Calculated properties

- Ge2(SH)2S3 in Fdd2: r²SCAN+rVV10 change of the mean refractive index with pressure 55.50 10⁻³ per GPa, largest stress-optic coefficient 30.25 per TPa, largest acousto-optic figure of merit for longitudinal sound 73.7 10⁻¹⁵ s³/kg, largest Brillouin figure n⁷p²/ρv 1426.6 10⁻⁹ m² s/kg
- aluminium tantalate (AlTaO4) in I41md: DFT (r2SCAN) hole mass in the heaviest direction 2.14 mₑ, holes' distance to the next band at their edge 0.67 eV, electrons' least distance to the next band, among the states near their edge 0.57 eV, holes' least distance to the next band, among the states near their edge 0.66 eV, mean mass of the heavier carrier 1.79 mₑ, ratio of the heavier carrier's mean mass to the lighter one's 1.32